First-principles data

formula, system, method, remark, EA [eV]
Ge2S3Se, sheet, LDA, doubtful, 5.97
PtSSe, "sheet, +2% biaxial strain in its plane", GGA-PBE, -, 4.54
Se1 Te1 Ti1, "two-dimensional (2D) nanosheet, cell parameters taken from ZrSeTe", GGA-PBE, -, 4.95
ordered GeS0.75Se0.25, "two-dimensional (2D) nanosheet, cell parameters taken from Sn4S3Se", LDA, -, 4.23
arsenic triselenide (As2Se3), "two-dimensional (2D) nanosheet, -1.2% in-plane uniaxial strain perpendicular to the shortest lattice vector", PBE0@PBE, -, 4.05
Bi1 Ga1 Se4 Sn1, "two-dimensional (2D) nanosheet, cell parameters taken from SnBiSbSe4", GGA-PBE, doubtful, 5.37
tungsten ditelluride (WTe2), two-dimensional (2D) nanosheet, SCAN, -, 3.62
Se1 Te1 W1, "two-dimensional (2D) nanosheet, biaxially strained in plane by +4.8%", LDA, doubtful, 4.69
PtS2, sheet, LAK, -, 4.60
GST124 (GeSb2Te4), "two-dimensional (2D) nanosheet, biaxially strained in plane by +3%", HSE, "doubtful: the step to a band edge, which was taken from another method's bands, may not hold here", 4.69
ordered WS1.5Se0.5, "two-dimensional (2D) nanosheet, uniaxial strain ε_xx = +3%, x ∥ shortest lattice vector", GGA-PBE, doubtful, 3.57
antimony trisulfide (Sb2S3), two-dimensional (2D) nanosheet, PW91, -, 4.79
ordered Hf0.6Zr0.4S2, "two-dimensional (2D) nanosheet, uniaxially strained by +1.5% along a shortest lattice vector, transverse dimensions unchanged", r²SCAN, -, 5.14
SnPbSSe, sheet, SCAN, doubtful, 2.70
F1 Ge1 H6 P1, two-dimensional (2D) nanosheet, PBE0@PBE, doubtful, 2.01
MoSeTe, "sheet, +1.5% uniaxial strain along a shortest lattice vector", LAK, doubtful, 3.42